Computed values

DFT-r2SCAN gives Ba2AsI in R3m, rhombohedral a crystallographic density Dx of 4.676 g cm⁻³, an average distance from each atom to its closest neighbor of 3.370 Å, an a-axis length of 4.774 Å, a cell parameter along the c axis of 25.72 Å and a mean distance d_avg of the 3 nearest atoms from the Ba site of 3.253 Å. DFT-HSE06 predicts that CdK2Br3Cl in Cm, monoclinic has a crystallographic density Dx of 3.405 g cm⁻³, an average distance from each atom to its closest neighbor of 2.877 Å, an a-axis length of 14.58 Å, a lattice constant b of 4.228 Å, a cell parameter along the c axis of 8.539 Å and a β angle of the conventional unit cell of 120.3 degrees. DFT-r2SCAN predicts that ZrAlC2 in P4/mmm has a crystallographic density Dx of 5.043 g cm⁻³, an average distance from each atom to its closest neighbor of 2.226 Å, an a-axis length of 3.243 Å, a cell parameter along the c axis of 4.452 Å and a mean distance d_avg of the 6 nearest atoms from the Zr site of 2.271 Å. DFT-r2SCAN gives BaHCl2 in P2/m, monoclinic a crystallographic density Dx of 3.465 g cm⁻³, an average distance from each atom to its closest neighbor of 2.452 Å, an a-axis length of 5.189 Å, a lattice constant b of 5.232 Å, a cell parameter along the c axis of 7.387 Å and a β angle of the conventional unit cell of 90.72 degrees. DFT-r2SCAN gives Rb3LaF6 in C2/m a crystallographic density Dx of 3.724 g cm⁻³, an average distance from each atom to its closest neighbor of 2.457 Å, an a-axis length of 11.75 Å, a lattice constant b of 6.830 Å, a cell parameter along the c axis of 6.875 Å and a β angle of the conventional unit cell of 124.6 degrees. DFT-r2SCAN gives MgH2CdO2Cl2 in P3m1, trigonal a crystallographic density Dx of 3.565 g cm⁻³, an average distance from each atom to its closest neighbor of 1.692 Å, an a-axis length of 3.528 Å, a cell parameter along the c axis of 10.45 Å and a mean distance d_avg of the 3 nearest atoms from the Mg site of 2.164 Å. DFT-r2SCAN gives NaH2I in Pmmn, orthorhombic a crystallographic density Dx of 2.384 g cm⁻³, an average distance from each atom to its closest neighbor of 1.957 Å, an a-axis length of 4.467 Å and a lattice constant b of 4.487 Å. DFT-r2SCAN gives GaNi2Fe2 in R-3m, rhombohedral a crystallographic density Dx of 8.520 g cm⁻³, an average distance from each atom to its closest neighbor of 2.452 Å, an a-axis length of 3.997 Å, a cell parameter along the c axis of 12.63 Å and a mean distance d_avg of the 8 nearest atoms from the Ga site of 2.477 Å. DFT-r2SCAN gives GeTiO4 in Cmmm a crystallographic density Dx of 5.166 g cm⁻³, an average distance from each atom to its closest neighbor of 1.906 Å, an a-axis length of 6.384 Å, a lattice constant b of 6.420 Å, a cell parameter along the c axis of 2.894 Å and a mean distance d_avg of the 6 nearest atoms from the Ti site of 1.950 Å. DFT-r2SCAN predicts that ZrSi2O6 in C2/m has a crystallographic density Dx of 4.604 g cm⁻³, an average distance from each atom to its closest neighbor of 1.776 Å, an a-axis length of 8.920 Å, a lattice constant b of 3.449 Å, a cell parameter along the c axis of 6.442 Å and a β angle of the conventional unit cell of 117.7 degrees. As measured, VS (P63/mmc) has a density of 4.89 g/cm³ (hexagonal, theoretical density) and a = 3.36, c = 5.81 Å (NiAs type (B8)). DFT-r2SCAN gives NiAs-type vanadium(II) sulfide in P63/mmc, hexagonal a crystallographic density Dx of 5.207 g cm⁻³, an average distance from each atom to its closest neighbor of 2.379 Å, an a-axis length of 3.176 Å, a cell parameter along the c axis of 6.062 Å and a mean distance d_avg of the 6 nearest atoms from the V site of 2.379 Å. DFT-r2SCAN gives CGe in C2/m, monoclinic a crystallographic density Dx of 5.801 g cm⁻³, an average distance from each atom to its closest neighbor of 1.796 Å, an a-axis length of 10.45 Å, a lattice constant b of 3.242 Å, a cell parameter along the c axis of 5.774 Å and a β angle of the conventional unit cell of 97.65 degrees. DFT-r2SCAN gives GaAl2Zn3Y6 in Immm, orthorhombic a crystallographic density Dx of 5.144 g cm⁻³, an average distance from each atom to its closest neighbor of 3.074 Å, an a-axis length of 5.053 Å, a lattice constant b of 7.175 Å, a cell parameter along the c axis of 15.19 Å and an average nearest-neighbor distance around Al (CN = 8) of 3.111 Å. DFT-r2SCAN gives LiTiHf in P4/nmm, tetragonal a crystallographic density Dx of 6.449 g cm⁻³, an average distance from each atom to its closest neighbor of 2.819 Å, an a-axis length of 3.368 Å, a cell parameter along the c axis of 10.59 Å and a mean distance d_avg of the 14 nearest atoms from the Li site of 3.252 Å. DFT-r2SCAN predicts that Ga4AlSb2As3 in R3m has a crystallographic density Dx of 5.083 g cm⁻³, an average distance from each atom to its closest neighbor of 2.496 Å, an a-axis length of 4.150 Å, a cell parameter along the c axis of 50.86 Å and a mean distance d_avg of the 4 nearest atoms from the Sb site of 2.605 Å. As measured, YNaCs2Br6 (Fm-3m) has a = 11.301 Å (elpasolite (cubic K2NaAlF6 type), powder X-ray diffraction). As measured, YNaCs2Br6 (Fm-3m) has a density of 3.9 g/cm³ (Ce-doped). DFT-r2SCAN predicts that elpasolite YNaCs2Br6 in Fm-3m, cubic has a crystallographic density Dx of 3.915 g cm⁻³, an average distance from each atom to its closest neighbor of 3.036 Å, an a-axis length of 11.33 Å and a mean distance d_avg of the 2 nearest atoms from the Br site of 2.832 Å.